Simulation summary

compound & system & functional & remark & result \\
\hline
an adlayer of CH3O on Si/Ti-terminated C54-TiSi2(131) (axes a < b < c) & 1.11 nm² cell & RPBE//rev-vdW-DF2 & not checked against measurements & integral formation energy per adsorbate at 0.9 nm⁻² coverage, vs. CH4(g), H2O(g) and H2(g) -0.09 eV; integral formation energy per adsorbate at 2.7 nm⁻² coverage, vs. CH4(g), H2O(g) and H2(g) -0.08 eV; integral formation energy per adsorbate at 5.4 nm⁻² coverage, vs. CH4(g), H2O(g) and H2(g) 0.43 eV; integral formation energy per adsorbate at 6.3 nm⁻² coverage, vs. CH4(g), H2O(g) and H2(g) 0.56 eV; integral formation energy per adsorbate at 9.0 nm⁻² coverage, vs. CH4(g), H2O(g) and H2(g) 0.90 eV; integral formation energy per adsorbate at 10.0 nm⁻² coverage, vs. CH4(g), H2O(g) and H2(g) 1.16 eV \\
adlayer of NH2 on the Si-terminated (011) surface of MnP-type RhSi (lattice parameters b < a < c) & A = 1.58 nm² & RPBE//rev-vdW-DF2 & not checked against measurements & adsorbate formation energy averaged over the layer, 0.6 nm⁻², with chemical potentials set by NH3(g) and H2(g) -0.57 eV; adsorbate formation energy averaged over the layer, 2.5 nm⁻², with chemical potentials set by NH3(g) and H2(g) -0.46 eV; adsorbate formation energy averaged over the layer, 5.1 nm⁻², with chemical potentials set by NH3(g) and H2(g) -0.45 eV \\
an adlayer of atomic P on Mo/Si-terminated tetragonal MoSi2(110) & 1.25 nm² cell & RPBE//rev-vdW-DF2 & not checked against measurements & adsorbate formation energy averaged over the layer, 0.8 nm⁻², with chemical potentials set by PH3(g) and H2(g) -1.38 eV; adsorbate formation energy averaged over the layer, 2.4 nm⁻², with chemical potentials set by PH3(g) and H2(g) -1.21 eV; adsorbate formation energy averaged over the layer, 5.6 nm⁻², with chemical potentials set by PH3(g) and H2(g) -0.91 eV; adsorbate formation energy averaged over the layer, 8.0 nm⁻², with chemical potentials set by PH3(g) and H2(g) -0.63 eV; adsorbate formation energy averaged over the layer, 11.2 nm⁻², with chemical potentials set by PH3(g) and H2(g) -0.42 eV; adsorbate formation energy averaged over the layer, 13.6 nm⁻², with chemical potentials set by PH3(g) and H2(g) -0.24 eV \\
NH2 overlayer on Ru(0001) & A = 1.02 nm² & optB88-vdW//rev-vdW-DF2 & - & adsorbate formation energy averaged over the layer, 1.0 nm⁻², with chemical potentials set by NH3(g) and H2(g) -0.73 eV; adsorbate formation energy averaged over the layer, 3.9 nm⁻², with chemical potentials set by NH3(g) and H2(g) -0.67 eV; adsorbate formation energy averaged over the layer, 7.9 nm⁻², with chemical potentials set by NH3(g) and H2(g) -0.66 eV; adsorbate formation energy averaged over the layer, 9.8 nm⁻², with chemical potentials set by NH3(g) and H2(g) -0.48 eV; adsorbate formation energy averaged over the layer, 11.8 nm⁻², with chemical potentials set by NH3(g) and H2(g) -0.37 eV; adsorbate formation energy averaged over the layer, 12.8 nm⁻², with chemical potentials set by NH3(g) and H2(g) -0.21 eV \\
adlayer of Cp on Si-terminated HfSi(210) (axes b < c < a) & A = 2.14 nm² & rev-vdW-DF2 & not checked against measurements; a forced packing, past saturation & adsorbate formation energy averaged over the layer, 4.7 nm⁻², with chemical potentials set by CH4(g) and H2(g) 5.57 eV \\
an adlayer of N(CH3)2 on Sc/Si-terminated ScSi(010) (axes c < a < b) & 1.16 nm² cell & rev-vdW-DF2 & not checked against measurements; the program warned about an electronic state & integral formation energy per adsorbate at 4.3 nm⁻² coverage, vs. CH4(g), NH3(g) and H2(g) 0.77 eV; integral formation energy per adsorbate at 6.0 nm⁻² coverage, vs. CH4(g), NH3(g) and H2(g) 1.15 eV \\
SiCl overlayer on Co(0001) & A = 0.85 nm² & optB88-vdW//rev-vdW-DF2 & not checked against measurements; lies above a mixture of thinner and denser layers in rev-vdW-DF2 & integral formation energy per adsorbate at 3.5 nm⁻² coverage, vs. SiH4(g), HCl(g) and H2(g) -1.99 eV \\
CH3C overlayer on Ir(211) & A = 1.09 nm² & r2SCAN+rVV10//rev-vdW-DF2 & - & adsorbate formation energy averaged over the layer, 0.9 nm⁻², with chemical potentials set by CH4(g) and H2(g) 0.80 eV; adsorbate formation energy averaged over the layer, 2.7 nm⁻², with chemical potentials set by CH4(g) and H2(g) 0.83 eV; adsorbate formation energy averaged over the layer, 3.7 nm⁻², with chemical potentials set by CH4(g) and H2(g) 0.87 eV; adsorbate formation energy averaged over the layer, 4.6 nm⁻², with chemical potentials set by CH4(g) and H2(g) 0.90 eV; adsorbate formation energy averaged over the layer, 5.5 nm⁻², with chemical potentials set by CH4(g) and H2(g) 0.92 eV; adsorbate formation energy averaged over the layer, 7.3 nm⁻², with chemical potentials set by CH4(g) and H2(g) 1.05 eV \\